Computed values

DFT-r2SCAN run on ScIn3S6 in P21/m, #11, (010) slab, d_slab = 3.8 Å finished: IP = 6.68 eV
DFT-r2SCAN run on dipotassium ditungstate (K2W2O7) in P21/c, #14, (010) slab, d_slab = 20.6 Å finished: IP = 5.83 eV
r2SCAN+SOC run on Rb2NaP in P63/mmc, (10-10) surface, 9.1 Å film finished: IP = 2.10 eV
DFT-r2SCAN run on BeCu2Br4 in I-42m, #121, (100) slab, d_slab = 14.0 Å finished: IP = 5.78 eV
DFT-HSE06 run on ordered Cd0.2Hg0.4Zn0.4Se in I-4m2, #119, (100) slab, d_slab = 4.2 Å finished: IP = 5.94 eV
DFT (LDA) run on FeSeS in P213, #198, (001) slab, d_slab = 5.5 Å finished: IP = 5.06 eV
DFT-HSE06 run on SnZnSSe, Ga-for-Zn substitution (Ga_Zn) in a sheet, site fraction 1/9 (remark: doubtful: the run may have ended in a false, metastable or unconverged electronic or spin state) finished: IP = 4.05 eV
DFT-PBEsol run on Bi2SeO6 in Ccce, #68, (110) slab, d_slab = 8.0 Å finished: IP = 6.60 eV
DFT-HSE06 run on CoCl3, sheet finished: IP = 8.26 eV
optB88-vdW run on Cd4HgSeTe4 in Imm2, (100) surface, 9.1 Å film finished: IP = 5.42 eV
DFT-HSE06 run on Sc2Ga3AlN6 in Cmmm, (010) surface, 12.8 Å film finished: IP = 4.26 eV
HISS run on ordered In0.375Ga0.625Se0.5S0.5 in Pm, #6, 2D sheet, 2-layer stack (remark: doubtful) finished: IP = 6.41 eV
r2SCAN+SOC run on La3NPBi in P21/m, #11, (010) slab, d_slab = 8.6 Å finished: IP = 2.82 eV
MS0 run on HfMo2O8 in P-3m1, sheet, 2 layers finished: IP = 9.11 eV
DFT-PBEsol run on GaAl3N3As in P3m1, #156, (11-20) slab, d_slab = 8.2 Å finished: IP = 4.13 eV
HISS run on ordered Hg0.2Zn0.8S0.6Te0.4 in Cm, #8, (010) slab, d_slab = 4.1 Å finished: IP = 6.51 eV
r2SCAN+rVV10 run on ordered In0.5GaAl0.5O3 in C2/c, #15, (001) slab, d_slab = 5.2 Å finished: IP = 7.27 eV
DFT-r2SCAN run on trizirconium tetranitride (Zr3N4) in R-3m, #166, (11-20) slab, d_slab = 5.1 Å finished: IP = 3.23 eV
DFT-HSE06 run on Cs2AgAuCl2Br4 in I4/mmm, #139, (100) slab, d_slab = 11.3 Å finished: IP = 6.87 eV
DFT-r2SCAN run on LaRuSbO6 in P312, (11-20) surface, 7.9 Å film finished: IP = 5.39 eV
DFT (LDA) run on CaOCl in C2/m, #12, 2D sheet, 3-layer stack finished: IP = 7.48 eV
optPBE-vdW run on Sr2ScNbO6 in P21/c, (010) surface, 8.5 Å film finished: IP = 6.04 eV
WC run on Al2GeS in I-42d, #122, (110) slab, d_slab = 9.9 Å finished: IP = 5.00 eV
DFT-PBEsol run on Cs2ThI6, slab model of the (111) surface, around 14 Å in thickness, indices relative to the ordered structure's axes, outermost I exchanged for Cl finished: IP = 5.64 eV
DFT-PBEsol run on Cs4Cl3Br in I4/mmm, (100) surface, 7.0 Å film finished: IP = 5.56 eV
DFT-HSE06 run on ordered K0.2Na0.8I in Immm, #71, (100) slab, d_slab = 4.6 Å finished: IP = 6.42 eV
WC run on SnGe5S4Se8, 2D sheet finished: IP = 5.70 eV
DFT-PBEsol run on germanium ditelluride (GeTe2), slab model of the (001) surface, around 12 angstroms thick, outermost tellurium swapped out for selenium finished: IP = 5.21 eV
DFT-r2SCAN run on ordered Ga0.5Al0.5P in P2/m, #10, (001) slab, d_slab = 19.4 Å finished: IP = 4.92 eV
r2SCAN+D4 run on ordered Sb2Se1.5Te1.5, 2D sheet (remark: doubtful) finished: IP = 5.33 eV
DFT-HSE06 run on strontium hexafluorogermanate (SrGeF6) in Fm-3m, #225, (110) slab, d_slab = 5.9 Å finished: IP = 10.12 eV
HLE17 run on Al2Si2O7, (010) film, about 12 Å thick (on the ordered crystal's own axes) finished: IP = 9.43 eV